Crystal  Symmetry  Method  Result
monoclinic NaAsSe₂  Cc  r2SCAN+rVV10  ρ 4.12 g cm⁻³; energy relative to competing phases -34 meV/atom; atomisation energy per atom 3.04 eV atom⁻¹
monoclinic IrI₂Cl  C2/m  r2SCAN+rVV10  static relative permittivity 6.5